Calculated properties

According to PBEsol, TiSi<sub>3</sub>C<sub>4</sub> in P3m1, #156 (under 1.5 GPa) has a ΔV/V of -0.706 %.
According to WC, RuNi<sub>2</sub>Si in Fm-3m, #225 (using the RuNi<sub>2</sub>Ge cell parameters) has a magnetic moment of 0.00 Bohr magnetons per atom.
Experimentally, unstrained InSe (phase not stated) has a band gap of 1.19 eV (single crystal, 293 K). According to LDA, monoclinic InSe (ε<sub>biax</sub> = +1.5% in the (010) plane) has a theoretical bandgap energy of 0.34 eV.
According to PBE, a sheet of ZrS2 has a lowest q = 0 optical phonon frequency ν<sub>opt</sub> (minus sign if imaginary) of 142.7 cm⁻¹.